Calculated properties

bare Ru(0001), surface Ru atom (bonded to 9 Ru, and to N, Co and C of the adsorbate; level with the adsorbate-free surface's top heavy atom) beside intact adsorbed Co(CO)3(NO), coverage 0.99 per nm² | r²SCAN+rVV10 (remark: partly dissociated, with a bond stretched by over 18%) | shortest Ru–Ru bond length: 2.58 Å | length of the longest ruthenium–ruthenium bond: 2.77 Å | Ru–N bond length to the adsorbate: 2.03 Å | Ru–Co bond length to the adsorbate: 2.47 Å | Ru–C bond length to the adsorbate: 2.47 Å